r²SCAN+rVV10 predicts that a surface Hf atom (bonded to 5 O and F, and to C of the adsorbate; 3.3 Å below the adsorbate-free surface's top heavy atom) beside intact adsorbed InMe3 on amorphous HfO<sub>2</sub> surface with F at an areal density of 6.7 atoms/nm² (adsorption density 0.84 nm⁻²) (remark: one small patch, and a learned potential made the glass; the surface is metastable, as it has a lower form) has a min. Hf-O bond distance of 1.99 Å, a d<sub>max</sub>(Hf–O) of 2.60 Å, a Hf-F bond distance of 2.11 Å and a r(Hf_surf–C_ads) of 2.72 Å.